PH3 adsorbed on amorphous HfO2 with 6.7 OH per nm², coverage 0.84 per nm², intact
functional: RPA@PBEsol//r2SCAN+rVV10
remark: not checked against measurements; one small patch, and a learned potential made the glass
E<sub>slab</sub>+ads − E<sub>slab</sub> − E<sub>ads</sub>,free: -0.46 eV

gas-phase reaction [YH3]2 → 2 YH3
functional: a collision-limit estimate on ωB97M(2)//PBE0-D3(BJ)
remark: not checked against measurements
log10(k∞,max/s⁻¹) at 200 °C: -11.6
log10(k∞,max/s⁻¹) at 300 °C: -6.2
log10(k∞,max/s⁻¹) at 400 °C: -2.4

reaction [CuF<sub>2</sub>(H<sub>2</sub>O)<sub>4</sub>](aq) ⇌ [CuF<sub>2</sub>(OH)(H<sub>2</sub>O)<sub>2</sub>]⁻(aq) + H<sub>2</sub>O + H⁺(aq)
functional: r2SCAN-D4/SMD//B3LYP-D4 with 12 explicit outer waters
remark: the same calculation in ωB97M-V/SMD missed its lab check; the method's mean absolute error on like measurements is 2.6 log units; a structure keeps a stray imaginary mode
acid ionization constant (pK_a) at 25 °C: 4.8

P42/nmc ZrO<sub>2</sub> containing 1.56% uncompensated V_O per O site, lattice-matched to the (111) plane of the polar phase at -2% biaxial strain, in its own lowest-energy orientation, Zr<sub>32</sub>O<sub>63</sub> supercell
functional: LDA
remark: not checked against measurements
shortest pseudocubic lattice parameter: 5.006 Å
intermediate axis length of the pseudocubic unit cell: 5.007 Å
longest edge of the pseudocubic cell: 5.107 Å

interstitial O in amorphous Ga-Zn oxide (Ga:Zn = 1:1), at a site where it rests at charge 0 as a peroxide ion, with O bonded to Ga at 1.94 Å, Zn at 2.05 Å, Zn at 2.06 Å, and O bonded to Zn at 1.95 Å, Zn at 2.33 Å, Zn at 2.41 Å
functional: HSE06
remark: a learned potential made the glass; not checked against measurements, and a related check on crystals missed; the RPA puts such levels lower in energy; one site in one model
(-2/0) level's depth below the conduction band minimum: 1.31 eV

atomic O adsorbed on bare rutile GeO2(110), coverage 0.93 per nm²
functional: r2SCAN+rVV10
surface distortion energy: 1.86 eV
interaction energy of the strained adsorbate and surface in the distortion/interaction analysis: -3.58 eV
nonlocal vdW term of the adsorption energy: -0.13 eV
change in zero-point energy upon adsorption: 0.09 eV
highest harmonic wavenumber of the adsorbate: 826 1/cm

rhombohedral antimony tritelluride, sodium at an interstitial site (Na<sub>i</sub>)
functional: r2SCAN+rVV10 with HSE06 band edges
remark: a lower state may be missing; this method missed its lab check
most positive stable charge state: 1 e
lowest stable charge state: 0.00 e

surface scission of the Al–N(CH<sub>3</sub>)<sub>3</sub> bond, Al(N(CH<sub>3</sub>)<sub>3</sub>)* → Al* + N(CH<sub>3</sub>)<sub>3</sub>*, on CoAl(110) with mixed Al/Co termination
functional: r2SCAN+rVV10//rev-vdW-DF2
remark: this method puts whole depositions too far uphill; the slab's lower magnetic state isn't used
reaction energy at infinite separation of the adsorbed species: 0.78 eV

rutile TiO<sub>2</sub> supercell (8 formula units) with 1 Hf substituting for Ti, stress-free, space group C2/m, the ideal rutile cell's axes a ≤ b, single domain at 0 K and fixed strain
functional: LDA
remark: the same calculation in r2SCAN+rVV10 missed its lab check; undoped rutile TiO2 comes out much too soft
c-axis large-signal dielectric constant κ for a ±1 MV/cm field swing: 202
field-induced polarization at 1 MV/cm along the c axis: 17.82 μC/cm²
energy storage density at 1 MV/cm along c: 8.46 J/cm³

freestanding (100)-oriented monoclinic ZrO<sub>2</sub> (P21/c) thin film with a thickness of 6 cation layers, surface loading of 1 HF for every 28 Å² of each face
functional: HSE06 on r2SCAN+rVV10 geometries
remark: not checked against measurements; sensitive to the arrangement of H; the k-mesh can miss a band edge
mean IE of the two faces: 9.05 eV
χ (mean of both faces): 3.68 eV
computed E<sub>gap</sub> (counting any surface states): 5.37 eV

aqueous cleavage of the Si-O bond of Si(CH(CH3)2)(OH)2-OSiH3 (a cluster model of a low-k film or a silane's monolayer) by OH⁻, associative pathway, 3 additional explicit waters, etchant concentration 1 mol/L
functional: ωB97M-V/SMD//B3LYP-D4
remark: this method missed its lab check
electronic energy of the entrance-channel complex relative to the separated-reactant asymptote: -87.1 kJ mol⁻¹
TS1 electronic energy relative to the free reactants (Si-O bond forms): -32.0 kJ mol⁻¹
ΔE<sub>el</sub>(separated reactants → intermediate adduct): -55.3 kJ mol⁻¹
relative electronic energy of TS2 (Si-O scission, separated reactants as zero): -44.4 kJ mol⁻¹
ΔE<sub>elec</sub> of the product complex vs. separated reactants: -79.8 kJ mol⁻¹

indium gallium zinc oxide (P2/m), pair made of hydrogen at an interstitial site and antisite zinc on the gallium sublattice (H<sub>i</sub>–Zn<sub>Ga</sub>), Ga and Zn ordered in rows, charge +1, spin 1/2, about C1 symmetry, nucleus: O with 1 Ga at 1.94 Å and 2 Zn at 2.05 to 2.06 Å, with the most spin
functional: HSE06
p-orbital spin population in the atom's PAW sphere: 0.614 electrons

gaseous Sn(NMe2)3, name: tris(dimethylamido)tin
functional: ωB97M-V//ωB97X-D3(BJ)
N 2p AO contribution to the excess-electron MO (optimized anion): 44 %
Sn 5p AO contribution to the excess-electron MO (optimized anion): 25 %
Sn 5s AO contribution to the excess-electron MO (optimized anion): 15 %
H 1s AO contribution to the excess-electron MO (optimized anion): 10 %
r<sub>rms</sub> (added-electron orbital, anion at its optimized geometry): 2.2 Å

reaction RhClBr(g) → RhBr(g) + Cl(g)
functional: PBE0-D3(BJ)//ωB97X-D3(BJ)
remark: not checked against measurements
bond strength (BDE, 0 K): 3.15 eV

clean tungsten (110) surface, methoxo(methyl)bis(methylcyclopentadienyl)hafnium adsorbed on a full inhibitor layer of pyridine (bound by pyridine → C5H4N* + ½ H2; 4.7 per nm²), in-plane cell area 1.48 nm², pressure of the gas 10 Pa
functional: transition-state theory on rev-vdW-DF2//r2SCAN+rVV10
remark: not checked against measurements; with estimated vibrations
log10 of the equilibrium fractional coverage by the intact molecule at 250 °C, ignoring reactions: -10.0

the reaction CH2CHNH2* → CHCHNH2* + H* on Si-terminated NiSi2(111)
functional: harmonic transition-state theory on r2SCAN+rVV10//rev-vdW-DF2
remark: the same calculation in rev-vdW-DF2 missed its lab check on barriers
log10(k<sub>1</sub>/s⁻¹), forward step, T = 200 °C: 2.6
log10(k<sub>1</sub>/s⁻¹), forward step, T = 300 °C: 4.7
log10(k<sub>1</sub>/s⁻¹), forward step, T = 400 °C: 6.3
log₁₀(k_−1/s⁻¹), reverse step, per site with θ = 1 for each reacting adsorbate, T = 300 °C: 2.0
log10 of the reactive sticking coefficient at 300 °C: -3.7

amorphous In-Ga-Zn oxide (In:Ga:Zn = 1:3:2), hydroxyl's O at an O vacancy holding two H (charge +2)
functional: LAK on r2SCAN geometries
remark: such values missed their lab check; a learned potential made the glass; some sites include a lasting rearrangement of the glass
absolute value of C_Q(¹⁷O), averaged over 6 sites: 6.74 MHz
unsigned ¹⁷O QCC (C_Q), min. over 6 sites: 6.09 MHz
6-site maximum of the magnitude of C_Q = eQV_zz/h for O-17: 7.60 MHz
1σ width of the distribution of oxygen-17 quadrupolar coupling (C_Q) magnitudes over 6 sites: 0.65 MHz

C54 TiSi2(001) / CsCl-type RhAl(110) junction, bottom-to-top sequence, commensurate at 5:8 surface unit cells, largest strain 1%, close-packed rows of consecutive crystals misoriented by 23°, indexed with a < b < c
functional: PBEsol
remark: the same calculation in r2SCAN missed its lab check; an idealized interface
work of adhesion between TiSi<sub>2</sub> (bottom) and RhAl (top): 3.00 J/m²

CH<sub>3</sub>Cl* on Si-terminated Mo<sub>3</sub>Si(110)
functional: rev-vdW-DF2
nearest surface Mo distance from adsorbate Cl: 2.70 Å
C-H bond length of the adsorbed species: 1.09 Å
C-Cl bond length of the adsorbed species: 1.81 Å

solid Ti(hmds)(C5H5)Cl2, molecular crystal, space group P-1, 2 formula units per primitive cell
functional: rev-vdW-DF2
mass per unit volume: 1.400 g/cm3

clean TiN(100), inhibitor layer of imidazole (bound by imidazole → C3H3N2* + ½ H2), 1.78 nm² periodic slab, molecular surface concentration 0.6 nm⁻²
functional: r2SCAN+rVV10
workfunction: 3.33 eV

OH-terminated α-cristobalite SiO<sub>2</sub>(101) bearing 4.9 single Si–OH groups per square nanometer, surface O atom (bonded to Si, and to Sn of the adsorbate; 0.4 Å below the adsorbate-free surface's top heavy atom) beside the adsorbed product of the step O-Sn(NMe2)3* + H2O → O-Sn(NMe2)2(OH)* + HNMe2 (earlier: Sn(NMe2)4 binds at O-H and loses NMe2 as HNMe2), adsorbed at an areal density of 0.61/nm²
functional: r2SCAN+rVV10
remark: the product may have lower forms
O–Si bond length: 1.59 Å
oxygen–tin bond distance to the adsorbate: 1.95 Å

gas-phase reaction MoBr5 + SiH4 → MoHBr4 + SiH3Br
functional: ωB97M(2)//PBE0-D3(BJ)
remark: not checked against measurements
ΔH(298 K) of reaction: -10.7 kJ mol⁻¹

C54 titanium disilicide, palladium substituting for titanium (Pd<sub>Ti</sub>)
functional: PBEsol
remark: not checked against measurements
relaxation volume: -0.9 Å^3
rate of change of formation energy with (001) in-plane biaxial tensile strain: 23 meV/%
strain derivative of the defect formation energy under uniaxial tension along [100]: 30 meV/%

an adlayer of C6H6 on Si/Ti-terminated Ti5Si3(0001), 1.44 nm² cell
functional: r2SCAN+rVV10//rev-vdW-DF2
remark: not checked against measurements; run without spin, with rev-vdW-DF2's change with spin added; the program warned about an electronic state
ΔE<sub>ads</sub> per adsorbate (mean, 0.7 nm^-2, negative = exothermic): -2.05 eV
ΔE<sub>ads</sub> per adsorbate (mean, 1.4 nm^-2, negative = exothermic): -2.00 eV
ΔE<sub>ads</sub> per adsorbate (mean, 2.1 nm^-2, negative = exothermic): -1.91 eV

hydroxylated tetragonal SrTiO3(001), SrO-ended, with 3.3 OH that bridge two Sr and 3.3 lattice OH per nm²
functional: HSE06 ΔSCF on r2SCAN+rVV10 geometries
remark: its lab check passed, but had no case like this; the real surface's full reconstruction is left out; the surface is metastable, as it has a lower form; its calibration, in a metal, may not carry over
E<sub>B</sub>(Sr 3d5/2) (interior site ~5 Å deep, E<sub>vac</sub> = 0, calibrated to one experimental line): 136.19 eV
E<sub>B</sub>(Ti 2p3/2) (interior site ~5 Å deep, E<sub>vac</sub> = 0, calibrated to one experimental line): 460.65 eV

the gas-phase ion-pair formation e⁻ + GeMe3(OCH2CF3) → GeMe2(OCH2CF3)⁺ + CH3⁻ + e⁻
functional: r2SCAN-D4//ωB97X-D3(BJ)
remark: not checked against measurements
E<sub>th</sub> (thermochemical, 0 K): 9.75 eV

amorphous InGaZnO_x (In/Ga/Zn molar ratio 5/1/6), O atom (bonded to 1 In and 3 Zn at 1.96 to 2.34 Å), non-defective cell, melt-quench realization 3
functional: LAK on r2SCAN geometries
remark: such values missed their lab check; a learned potential made the glass
¹⁷O quadrupole coupling constant (C_Q): -1.92 MHz

clean ruthenium (0001) surface, HfCl4 adsorbed on a full inhibitor layer of pyridine (bound by pyridine → pyridine*; 2.5 per nm²), less one molecule per cell,, in-plane cell area 1.57 nm², pressure of the gas 10 Pa
functional: transition-state theory on rev-vdW-DF2//r2SCAN+rVV10
remark: not checked against measurements; with estimated vibrations
log10 of the equilibrium fractional coverage by the intact molecule at 250 °C, ignoring reactions: 0.0

c-indium sesquioxide, nitrogen at an interstitial site (N<sub>i</sub>), charge +1, spin 1, about C1 symmetry, nucleus: O with 1 N at 1.25 Å and 2 In at 2.19 to 2.36 Å, part of the defect, 1.25 Å from the atom with the most spin
functional: DD-PBE0 on HSE06 geometries
¹⁷O isotropic hyperfine coupling constant: -27.2 MHz
anisotropic ¹⁷O hyperfine coupling constant b (A∥ = a + 2b): 28.9 MHz
eQV_zz/h at the ¹⁷O nucleus: -7.04 MHz
∫(ρ↑ − ρ↓) dV over the atom's Voronoi cell: 0.619 electrons

V_O near the SiO<sub>2</sub>/Si(001) interface, 0.0 Å into the Si from interface 1, total charge 0, reaction: Si-Si + H2 → Si-H + H-Si
functional: HISS
remark: one path at one site in one model; the reactants have a lower arrangement; not checked against measurements
ΔE<sub>IS</sub> vs. neutral site + H<sub>2</sub>(g): 0.89 eV

gas-phase reaction MoO2(acac)2 → MoO2(CH3C(O)CHC(CH2)O) + Hacac, Hacac: acetylacetone (enol), acac: acetylacetonate
functional: CCSD(T)//PBE0-D3(BJ)
remark: the same calculation in ωB97M-V missed its lab check on main-group barriers; the saddle lies below the separated products
ΔH‡ at 298 K for one step: 177.1 kJ mol⁻¹